Computed values

| formula | space group | system | theory | remark | result |
|---|---|---|---|---|---|
| Cs3KH3Br | Pmmm | - | GGA-PBEsol | - | mean electronic dielectric constant ε_∞ 2.926; long-wavelength refractive index n_∞ averaged over polarisation directions 1.711 |
| tetragonal RuRhPt4Al6 | I4/mmm | - | r²SCAN | - | formation energy from the elements -1.01 eV atom⁻¹ |
| monoclinic ordered Cs0.2K0.4Rb0.4F | C2/m | - | GGA-PBEsol | without LO-TO splitting | top zone-centre optical mode 243 cm-1 |
| trigonal TiNbCN | P-3m1 | on the lattice of TiMoCN | r2SCAN-L | - | density of electronic states g(E) within roughly 0.2 eV on either side of the Fermi level 0.394 states/eV per atom |
| tetragonal LaZn4Si3 | P4/mmm | - | r²SCAN | - | formation energy from the elements -0.27 eV atom⁻¹ |
| orthorhombic CaYC4 | Cmmm | +3% uniaxial strain along [001] | HSE | - | lowest optical phonon frequency at Γ (imaginary shown as negative) 96.90 cm-1 |
| rhombohedral KRhTe2 | R-3m | - | PET-MAD-S 1.6 (machine-learned potential) | - | lowest optical phonon frequency at Γ (imaginary shown as negative) 89.69 cm-1 |
| tetragonal ScNbIn | I4mm | - | GGA-PBEsol | without LO-TO splitting | top zone-centre optical mode 234 cm-1 |
| orthorhombic TaSi | Pnma | +1% uniaxial strain along [001], other dimensions held | SevenNet-0 (machine-learned potential) | - | lowest optical phonon frequency at Γ (imaginary shown as negative) 40.45 cm-1 |
| orthorhombic Ba5P4 | Cmce | -1.5% biaxial strain in the (001) plane | r²SCAN | - | lowest optical phonon frequency at Γ (imaginary shown as negative) 30.40 cm-1; mean electronic dielectric constant ε_∞ 8.326; long-wavelength refractive index n_∞ averaged over polarisation directions 2.885 |
| K2CdGeTe4 | I-4 | - | DD-RSH-CAM | - | calculated band gap 2.20 eV |
| hexagonal PtNi5 | P-6m2 | -1.5% biaxial strain in the (0001) plane | LDA | - | mean atomic volume 11.0 Å³/atom |
| monoclinic NaZrPO5 | C2/c | - | GGA-PBEsol | without LO-TO splitting | top zone-centre optical mode 1069 cm-1 |
| tetragonal Mg2PtAg | P4/mmm | - | GGA-PBEsol | - | ⟨v_F⟩ 8.723 10⁵ m/s; Voigt–Reuss–Hill shear modulus 30.61 GPa; E_VRH 83.41 GPa; elastic stiffness constant C11 179.4 GPa; elastic stiffness constant C12 31.58 GPa; elastic stiffness constant C13 94.69 GPa |
| rhombohedral Ag2CaPbCl6 | R3 | - | r2SCAN+rVV10 | - | formation energy from the elements -1.51 eV atom⁻¹ |
| orthorhombic MgPb2S3 | Immm | - | CAM-B3LYP | - | calculated band gap 3.62 eV |